DFT results

Task: estimate the r2SCAN + transition-state theory with a kT/h prefactor result for a threefold-coordinated C atom (Si_3≡C•) near the interface of SiO2 on polar 4H-SiC faces (0.8 Å into the 4H-SiC from interface 2, the C face, (000-1), of 4H-SiC against SiO2, total charge 0, reaction: C-H + H2O → C-OH + H2) (remark: one path at one site in one model; a lower spin state wasn't relaxed; not checked against measurements).
Answer: log₁₀ of the forward reaction rate (s⁻¹) including zero-point energy at 125 °C -60.9, log₁₀ of the forward reaction rate (s⁻¹) including zero-point energy at 400 °C -30.5, log10 of the reverse-reaction rate per second with zero-point vibrational energy correction, 125 °C -35.0 and log10 of the reverse-reaction rate per second with zero-point vibrational energy correction, 400 °C -15.2

Q: What does HISS + transition-state theory with a kT/h prefactor give for As_2O≡Ga• near Al2O3 on cation-terminated In0.5Ga0.5As(001) (0.5 Å into the In0.5Ga0.5As from interface 2, the lower cation-terminated (001) face of In0.5Ga0.5As against Al2O3, total charge -1, reaction: Ga-H → H in one of that atom's back bonds) (remark: one path at one site in one model; the bonds that change differ from those named; not checked against measurements)?
A: The log₁₀ of the forward reaction rate (s⁻¹) including zero-point energy at 125 °C is -5.3, the log₁₀ of the forward reaction rate (s⁻¹) including zero-point energy at 400 °C is 2.4, the log10 of the reverse-reaction rate per second with zero-point vibrational energy correction, 125 °C is 7.9 and the log10 of the reverse-reaction rate per second with zero-point vibrational energy correction, 400 °C is 10.2.

Task: estimate the RPBE + transition-state theory with a kT/h prefactor result for a Si dangling bond (backed by three Si, a centre of the Pb family) near the interface of Si(001)/SiO2 interface (0.9 Å into the Si from interface 1, total charge 0, reaction: Si-H + H2O → Si-OH + H2) (remark: one path at one site in one model; the reactants have a lower arrangement; not checked against measurements).
Answer: log₁₀ of the forward reaction rate (s⁻¹) including zero-point energy at 125 °C 0.4 and log₁₀ of the forward reaction rate (s⁻¹) including zero-point energy at 400 °C 5.7

Q: What does LC-ωPBE + transition-state theory with a kT/h prefactor give for a Si dangling bond (backed by two Si and one Ge, a centre of the Pb family) near the interface of Si0.75Ge0.25(001)/SiO2 interface with Si0.75Ge0.25 pseudomorphically strained to Si (0.9 Å into the Si0.75Ge0.25 from interface 1, total charge 0, reaction: Si• + H2S → Si-SH + H) (remark: one path at one site in one model; the bonds that change differ from those named; the released atom ends up bonded, not free; an end point may not be fully relaxed; not checked against measurements)?
A: The log₁₀ of the forward reaction rate (s⁻¹) including zero-point energy at 125 °C is 5.0, the log₁₀ of the forward reaction rate (s⁻¹) including zero-point energy at 400 °C is 8.5, the log10 of the reverse-reaction rate per second with zero-point vibrational energy correction, 125 °C is -0.9 and the log10 of the reverse-reaction rate per second with zero-point vibrational energy correction, 400 °C is 4.9.

Q: What does r2SCAN + transition-state theory with a kT/h prefactor give for an As dangling bond (backed by two Ga and one Al) near the interface of Al2O3 on As-terminated GaAs(001) (1.0 Å into the GaAs from interface 2, the lower As-terminated (001) face of GaAs against Al2O3, total charge 0, reaction: As-H + H2O → As-OH + H2) (remark: one path at one site in one model; more than one step, with one saddle converged; not checked against measurements)?
A: The log₁₀ of the forward reaction rate (s⁻¹) including zero-point energy at 125 °C is -21.1, the log₁₀ of the forward reaction rate (s⁻¹) including zero-point energy at 400 °C is -6.9, the log10 of the reverse-reaction rate per second with zero-point vibrational energy correction, 125 °C is -24.4 and the log10 of the reverse-reaction rate per second with zero-point vibrational energy correction, 400 °C is -8.9.

Q: What does LC-ωPBE + transition-state theory with a kT/h prefactor give for a Ge dangling bond (backed by two Si and one Ge) near the interface of SiO2 on relaxed Si0.25Ge0.75(001) (0.9 Å into the Si0.25Ge0.75 from interface 1, total charge 0, reaction: Ge• + HF → Ge-F + H) (remark: one path at one site in one model; the released atom ends up bonded, not free; an end point may not be fully relaxed; not checked against measurements)?
A: The log₁₀ of the forward reaction rate (s⁻¹) including zero-point energy at 125 °C is -5.0 and the log₁₀ of the forward reaction rate (s⁻¹) including zero-point energy at 400 °C is 2.6.

Q: What does r2SCAN + transition-state theory with a kT/h prefactor give for an intact Ga-O bond near the interface of amorphous SiO2 on (-201) β-Ga2O3 (0.0 Å into the β-Ga2O3 from interface 1, total charge 0, reaction: Ga-O + NH3 → Ga-NH2 + H-O) (remark: one path at one site in one model; not checked against measurements)?
A: The log₁₀ of the forward reaction rate (s⁻¹) including zero-point energy at 125 °C is 4.1, the log₁₀ of the forward reaction rate (s⁻¹) including zero-point energy at 400 °C is 7.9, the log10 of the reverse-reaction rate per second with zero-point vibrational energy correction, 125 °C is 8.8 and the log10 of the reverse-reaction rate per second with zero-point vibrational energy correction, 400 °C is 10.7.

Q: What does r2SCAN + transition-state theory with a kT/h prefactor give for a regular Si-O bond near the interface of Si4O5N2 on Si(001) (1.4 Å into the amorphous Si4O5N2 from interface 1, total charge 0, reaction: among the atoms of Si-O + H2, a step that breaks H-H and forms Si-H and O-H) (remark: one path at one site in one model; a more direct path may be much lower; not checked against measurements)?
A: The log₁₀ of the forward reaction rate (s⁻¹) including zero-point energy at 125 °C is -23.5 and the log₁₀ of the forward reaction rate (s⁻¹) including zero-point energy at 400 °C is -8.4.